Crystal	Space group	Case	Functional	Remark	Result	experimental value
rock-salt BaS	Fm-3m	-	GW (G0W0@PBE)	-	calculated electronic band gap 3.38 eV	band gap = 3.8 eV (rock salt, indirect)
Ba2NF	P-3m1	ε_biax = +3% in the (0001) plane	PBE	-	lattice parameter a 4.034 Å; unit-cell edge length c 6.890 Å; calculated density 5.262 g/cc; average distance from each atom to its closest neighbor 2.843 Å; minimum first-shell distance around F 3.017 Å; maximum first-shell F–neighbour separation r_max 3.017 Å	-
ThCu2	P6/mmm	-	r2SCAN	-	lowest optical phonon frequency at Γ (imaginary shown as negative) 119.3 cm-1	-
W2MoReSe8	P3m1	-	PBE+D3(BJ)	-	formation enthalpy -0.47 eV/atom	-
Hf8O13	R-3	ε_biax = +1.6% in the (10-10) plane	PBE	-	calculated electronic band gap 0.92 eV	-
ordered Si0.5Ge0.5	P3m1	-	PBEsol	-	bulk elastic modulus 82 GPa	-
Li2Fe2PAs	P4mm	-	MACE-MPA-0 (machine-learned potential)	without LO-TO splitting	highest-frequency Γ mode without LO–TO splitting 376 cm-1	-
Ge2SbGaTe5	P3m1	ε_biax = -1.5% in the (0001) plane	r2SCAN+rVV10	-	DOS near EF (about ±0.2 eV) 0.298 states/eV per atom	-
SrCaCd2O4	P4/mmm	-	PBEsol	-	V/N 14.9 A^3/atom	-
InBSb2	R3m	-	PBE	-	V/N 27.1 A^3/atom	-
HfSnO4	P-3m1	-	r2SCAN+rVV10	-	calculated electronic band gap 2.77 eV	-
WTi3Si4	Pm	-	MACE-MPA-0 (machine-learned potential)	-	lowest optical phonon frequency at Γ (imaginary shown as negative) 108.9 cm-1	-